Computed values

Q: What does r2SCAN+D3(BJ)-ATM give for a neutral Zn vacancy defect in ZnRh3Ca2 (space group R-3m) (24-atom supercell, referenced to the pure elements)?
A: The ΔE_f is 2.47 eV.

Q: What does DFT-r2SCAN give for the (010) surface of Pb3Zn2S2Te3 (space group Cm) (4.1 Å film)?
A: The electron affinity is 3.35 eV.

Task: estimate the TASK result for alpha-MoMnO4 (space group C2/m) (remark: not the ground state).
Answer: calculated maximum bandgap in the neighbourhood of the Fermi energy 2.223 eV and calculated energy separation between the highest filled and lowest empty states 2.223 eV

Task: estimate the DFT-HSE06 result for Pd at the Cu position in CuSr2O3 (space group Immm) (site fraction 1/5).
Answer: DOS within ~0.4 eV of E_F 0.055 states/eV per atom

Task: estimate the DFT-HSE06 result for Sr6Te3S2Se (space group C2).
Answer: calculated bandgap energy 2.61 eV

Q: What does DFT-r2SCAN give for WLiRbO4 (space group I-4)?
A: The volume per atom is 18.6 Å^3/atom.

Q: What does DFT-r2SCAN give for TaSiP (100) (space group P4/nmm) (6.8 Å thick layer)?
A: The specific surface energy is 2.15 J/m^2.

Task: estimate the r2SCAN+SOC result for Ta substituting for Nb in CaNb2Ir2 (space group I4/mmm) (1 in 10).
Answer: DOS within ~0.4 eV of E_F 0.494 states/eV per atom

Q: What does DFT-PBEsol give for Al5Ni2 (001) (space group C2/c) (9.9 Å thick layer)?
A: The vacuum work function is 4.48 eV.

Task: estimate the DFT-r2SCAN result for Co substituting for Si in Mn5Si3-type Zr5Si3 (space group P63/mcm) (1 in 12).
Answer: a-axis length 7.975 Å, lattice constant c 5.588 Å, doped-site bond distance d_avg, averaged over the 11 nearest neighbours 2.901 Å and change in average atomic volume -0.310 %

Q: What does r2SCAN+rVV10 give for Ag at the Mo position in Mo6Ta2Ti (space group P-31m) (site fraction 1/18)?
A: The ΔE_sub is 2.29 eV.

Task: estimate the DFT-r2SCAN result for Hf at the In position in GaIn2As2Sb (space group I-4m2) (site fraction 1/10).
Answer: ΔE_sub 0.78 eV

Q: What does PET-OMAD-S (machine-learned potential) give for Mg7In (space group P-6m2)?
A: The isotropic shear modulus μ (Hill approximation) is 17.63 GPa, the Young's modulus (Voigt–Reuss–Hill average) is 45.66 GPa, the C11 is 62.39 GPa, the C12 is 26.51 GPa, the C13 is 23.44 GPa and the C33 is 63.00 GPa.

Q: What does DFT-PBEsol give for RhCaSb2 (11-20) (space group R3m) (6.4 Å thick layer)?
A: The vacuum work function is 3.83 eV.

Task: estimate the DFT-r2SCAN result for neutral antisite As on the Sb sublattice (site 1 of 3) in Al2In2AsSb3 (space group P3m1) (32-atom supercell, referenced to the pure elements).
Answer: ΔE_f -0.30 eV

Q: What does DFT-HSE06 give for La2SrBa3O6 (space group C2) (remark: doubtful: it includes the strain energy of another functional's geometry)?
A: The mixing enthalpy with respect to Immm Ba2LaO3 and Immm Sr2LaO3 is 4.670 meV per atom.